First-principles data

PBEsol gives Li$_{8}$O$_{2}$BrCl$_{3}$ [Amm2] a mean electron effective mass of 0.50 m_e. HSE06 predicts that a Ba$_{2}$HgO$_{2}$Br$_{2}$(010) slab [C2/m] (4.2-Å-thick slab) has a surface energy of 0.32 J/m2. PBEsol gives CsRbCaCl$_{4}$ [I4mm] a mean electron effective mass of 0.43 m_e. HSE06 predicts that Ta3Mo8 [C2/m] has a calculated band gap of 0.00 eV. rVV10 predicts that substitutional gallium on the zinc site ($\mathrm{Ga_{Zn}}$) in β-ZnC$_{2}$O$_{4}$ (substitution level 1/6) has a net spin moment of the cell of 1 μB and a largest spin moment on one atom of 0.061 μB. PBEsol predicts that ordered HgS$_{0.5}$Se$_{0.5}$ [I$\bar{4}$2d] has a volume of 27.2 Å³/atom. r²SCAN+rVV10+SOC predicts that In$_{3}$Al$_{2}$P$_{3}$Sb$_{2}$ [Cm] (remark: doubtful: it includes the strain energy of another functional's geometry) has a formation energy of -0.34 eV/atom. r2SCAN gives Mn substituting for Cr in Zr3CrAl2C2 [P3m1] (1 in 4) a lattice constant a of 3.242 Å, a lattice constant c of 14.08 Å, a mean distance from the doped site to its 3 nearest neighbours of 2.086 Å and a change in volume per atom of -0.291 %. vdW-DF3-opt2 gives a PtNiZn$_{3}$(001) slab [C2/c] (8.6-Å-thick slab) a density of states within about 0.2 eV of the Fermi level of 0.394 states/eV per atom. r²SCAN+SOC predicts that a ScHf$_{4}$Zn$_{5}$(101) slab [P4/mmm] (9.6-Å-thick slab) has a density of states within about 0.2 eV of the Fermi level of 0.830 states/eV per atom. r²SCAN+SOC predicts that Ta substituting for Nb (site 2 of 6) in Nb6WCN6 [P3m1] (5.56% Ta) has a density of states within about 0.4 eV of the Fermi level of 0.134 states/eV per atom. MACE-MPA-0 (machine-learned potential) gives Cs$_{2}$CuAuCl$_{6}$ [I4/mmm] a shear modulus (Hill average) of 6.62 GPa, a Young's modulus (Hill average) of 17.09 GPa, an elastic constant C11 of 24.33 GPa, an elastic constant C12 of 13.04 GPa, an elastic constant C13 of 4.06 GPa and an elastic constant C33 of 31.37 GPa. MVS predicts that cubic TiAl$_{3}$ has a density of states within about 0.4 eV of the Fermi level of 0.501 states/eV per atom. PET-MAD-S 1.6 (machine-learned potential) gives the (11-20) surface of corundum-type Ti2O3 [R-3c] (5.0 Å film) a surface energy of 1.55 J/m2. HSE06 predicts that Cu$_{2}$InAlSSe$_{3}$ [P1] has a calculated widest gap near the Fermi level of 1.633 eV and a calculated gap between filled and empty levels of 1.633 eV. PBEsol gives SrScAgTe$_{3}$ [P2$_{1}$/m] (remark: doubtful: the gap is so narrow that the bands may be inverted) a mean electron effective mass of 0.43 m_e. PBEsol gives SrCu2O3 [Pmmn] a density of states within about 0.4 eV of the Fermi level of 0.303 states/eV per atom. mBEEF gives a neutral lithium monovacancy ($\mathrm{V_{Li}}$) (site 1 of 2) in Cs$_{2}$Li$_{3}$GaO$_{4}$ [Ibam] (40-site supercell) a net spin moment of the cell of 1 μB and a largest spin moment on one atom of 0.099 μB. MGGAC gives a CrPt$_{5}$(110) slab [P4/mmm] (7.7-Å-thick slab) a net magnetic moment of 0.50 μB/atom. PBEsol predicts that substitutional cadmium on the thallium site ($\mathrm{Cd_{Tl}}$) in MgTlF$_{3}$ [Pm$\bar{3}$m] (substitution level 1/8) has a calculated widest gap near the Fermi level of 1.973 eV and a calculated gap between filled and empty levels of 0.271 eV. r2SCAN predicts that a 2D sheet of In$_{2}$PbF$_{4}$ [I4/mmm] (4 ML) has an electron affinity of 3.58 eV. r2SCAN predicts that a neutral carbon monovacancy ($\mathrm{V_{C}}$) (next to 6 Ti) in ZrTi$_{3}$C$_{2}$S$_{2}$ [P3m1] (32-site supercell) has a mean outward shift of the defect site's first shell of neighbours of 0.102 Å and a largest shift of a host atom of 0.102 Å. LDA predicts that substitutional selenium on the oxygen site ($\mathrm{Se_{O}}$) (4-fold site) in Ca$_{5}$Ir$_{3}$O$_{12}$ [P$\bar{6}$2m] (substitution level 1/24) (remark: doubtful: it includes the strain energy of another functional's geometry) has a substitution energy of 3.66 eV. HSE03 gives the (001) surface of Ti2Au [I4/mmm] (5.6 Å film) a work function of 3.98 eV.